First-principles data

Calculations on RbCu2PaS4 (space group C2/m) with r2SCAN yield a formation energy of -1.31 eV/atom.